DFT results

## BaGe4O9 (space group P321), O 1s core level, reference: IrO2, in space group 136
r²SCAN results
binding energy relative to the valence band maximum: 528.66 eV
core-level ΔEb: -1.34 eV
core-level shift in the initial-state approximation: -3.45 eV
core-hole screening contribution to the binding energy shift: 2.11 eV

## Ca₄P₂O (space group I4/mmm)
r²SCAN results
root-mean-square displacement of Ca along one axis at 298 K: 0.108 Å
root-mean-square displacement of P along one axis at 298 K: 0.093 Å
root-mean-square displacement of O along one axis at 298 K: 0.109 Å

## ThCr2Si2-type LaCo₂P₂
r²SCAN results
per cent change in a-axis length for a unit-cell volume change of 1 per cent: 0.22
percent change in lattice parameter c per 1% change in volume: 0.56

## CaB₅O₇F₃ (space group Cmc2₁), p-type conduction
HSE06 with spin–orbit coupling results
thermopower at 300 K for a doping level of 1e+18 cm⁻³: 671 μV K⁻¹
thermopower at 300 K for a doping level of 1e+19 cm⁻³: 473 μV K⁻¹
thermopower at 300 K for a doping level of 1e+20 cm⁻³: 280 μV K⁻¹
thermopower at 300 K for a doping level of 1e+21 cm⁻³: 119 μV K⁻¹